Task: estimate the r2SCAN+U fit to orders result for Ni3MoO6 (#146) (transition: Néel).
Answer: mean-field T_N from exchange constants fitted to magnetic orderings 59 K, θCW (fit to energies of magnetic configurations) -10 K, width of the magnon spectrum from mapping the energies of magnetic orders onto a spin model 26 meV and magnon velocity from energy mapping 3.8 km/s